Computed values

compound & space group & functional & remark & heat of formation [eV per atom] \\
\hline
Y2Mn2Ga2C & C2/m & r²SCAN & - & -0.52 \\
Mg$_{3}$Y$_{3}$RhAgCu & P$\bar{6}$ & LDA & doubtful: it includes the strain energy of another functional's geometry & -0.39 \\
Au$_{2}$Zn$_{2}$F$_{7}$ & C2/m & LDA & doubtful: it includes the strain energy of another functional's geometry & -1.56 \\
NbTi2SnS8 & P3m1 & r²SCAN & doubtful: it includes the strain energy of another functional's geometry & -1.16 \\
IrCuZnGa & I$\bar{4}$m2 & PET-MAD-S 1.6 (machine-learned potential) & - & -0.32 \\
CuAgSi$_{4}$As$_{6}$ & Cm & SevenNet-0 (machine-learned potential) & - & -0.04 \\
Al$_{2}$Au$_{2}$Sn & P3m1 & OFR2 & doubtful: it includes the strain energy of another functional's geometry & -0.05 \\
Zr$_{4}$ZnCd & P4/nmm & PBEsol & - & -0.16 \\
Ti4N5 & C2/m & PBEsol & - & -1.66 \\
CS$_{2}$ (carbon disulfide) & P6$_{3}$/mmc & LDA & - & 1.50 \\
ReTi$_{2}$S$_{2}$Se$_{4}$ & P3m1 & optB88-vdW & doubtful: it includes the strain energy of another functional's geometry & -0.90 \\
TaWS3Se & P3m1 & optB86b-vdW & doubtful: it includes the strain energy of another functional's geometry & -0.99 \\
ZrCoNi$_{6}$ & P4/mmm & MACE-MPA-0 (machine-learned potential) & - & -0.15 \\
OsNi$_{4}$ & Immm & PBEsol & - & 0.07 \\
BaPb5ZrO8 & Immm & MACE-MPA-0 (machine-learned potential) & - & -1.77 \\
WPtNi$_{2}$Ge$_{2}$ & P4mm & optB88-vdW & doubtful: it includes the strain energy of another functional's geometry & -0.04 \\